Calculated properties

Within ωB97X-D3(BJ), gaseous Cr(CO)4(PMe3) (name: tetracarbonyl(trimethylphosphine)chromium) is found to have a largest C-Cr-P angle of 178 degrees.